Simulation summary

1. bcc W, migration of the Au_W–V_W pair, path: the lowest for long-range travel: r2SCAN (remark: the same calculation in PBEsol missed its lab check) migration volume (positive if pressure raises the barrier) 1.1 Å^3, dE_m/dε for in-plane biaxial strain, (110) plane (ε > 0 in tension, min. over orientations) -89 meV/%, biaxial strain sensitivity of the activation energy for migration, (110) plane, tension positive, signed maximum over orientations 57 meV/%, minimum strain derivative of the migration barrier over orientations, uniaxial stress along [100] (tensile strain positive) -18 meV/%, (∂E_m/∂ε)_max over orientations, uniaxial stress along [100], tension positive 4 meV/%
2. rhombohedral perovskite LaAlO3, interstitial Br diffusion, path: the lowest for long-range travel, charge +1: HSE06 (remark: rough, as the host's stress is far from linear; a rival form or path lies close; an unconfirmed saddle; depends on the cell's size; not checked against measurements) migration volume (positive if pressure raises the barrier) -0.3 Å^3, ∂E_m/∂ε_biax in the (001) plane, tensile strain positive 202 meV/%, minimum strain derivative of the migration barrier over orientations, uniaxial stress along [100] (tensile strain positive) -16 meV/%, (∂E_m/∂ε)_max over orientations, uniaxial stress along [100], tension positive 79 meV/%